DFT results

When orthorhombic copper antimony ditelluride in Cmmm, orthorhombic is calculated with r2SCAN meta-GGA, the N(E) within ~0.2 eV of EF is 0.440 states/eV per atom.

We ran DFT (PBEsol) on rhombohedral ScGaO3 in R3m, rhombohedral (remark: without LO-TO splitting) and found that its maximum zone-center phonon frequency (no LO-TO splitting) is 720 cm⁻¹.

We ran PET-OMat-S (machine-learned potential) on tetragonal AgMnSrP in P4/nmm, tetragonal and found that its Hill-averaged shear modulus GH is 22.68 GPa, its Young's modulus E in the Hill approximation is 59.86 GPa, its elastic stiffness c11 is 105.2 GPa, its elastic stiffness c12 is 54.09 GPa, its elastic stiffness c13 is 30.66 GPa and its elastic stiffness c33 is 72.84 GPa.

We ran optB88-vdW on monoclinic Sn2TaZrS8 in P2/m, monoclinic (-1.2% (100) biaxial strain) and found that its N(E) within ~0.4 eV of EF is 0.213 states/eV per atom.

We ran TM on beta-silver gallium oxide (remark: doubtful) and found that its orientationally averaged effective hole mass (harmonic average) is 4.800 m_e.

When rhombohedral Pt2PdSb2 in R-3m, rhombohedral (-1% strain applied along the [11-20] axis) is calculated with DFT (PBEsol), the average volume per atom is 19.5 Å³ per atom.

When orthorhombic CoScGeC in Pmc2_1, orthorhombic is calculated with DFT-LDA, the N(E) within ~0.4 eV of EF is 0.583 states/eV per atom.

We ran SCAN on monoclinic KCsPH5 in Cm, monoclinic and found that its enthalpy of formation is -0.12 eV per atom.

When rhombohedral Cu6Ni in R-3m, rhombohedral is calculated with SCAN+rVV10, the N(E) within ~0.2 eV of EF is 0.366 states/eV per atom.

We ran HSE06 hybrid DFT on BaSrPBr in R3m and found that its average volume per atom is 34.8 Å³ per atom.

When cubic In3ScN4 in P-43m, cubic is calculated with SG4, the average volume per atom is 15.1 Å³ per atom.

We ran r2SCAN meta-GGA on BaHgSi in P63/mmc and found that its lowest zone-center optical phonon frequency (negative if imaginary) is 50.86 cm⁻¹.

We ran r2SCAN meta-GGA on monoclinic Al6Pt2Mo2Nb in Cm, monoclinic and found that its average volume per atom is 15.4 Å³ per atom.

We ran OFR2 on orthorhombic Pb2SrSe3 in Immm, orthorhombic and found that its CBM effective mass is 0.22 m_e.

When monoclinic Al2Ga4AsSb5 in C2, monoclinic is calculated with HSE06 hybrid DFT, the calculated smallest direct gap is 1.138 eV and the orientationally averaged effective hole mass (harmonic average) is 0.133 m_e.

We ran SOGGA11 on monoclinic Co3FeV2 in C2, monoclinic and found that its net magnetic moment μ is 0.59 Bohr magnetons per atom.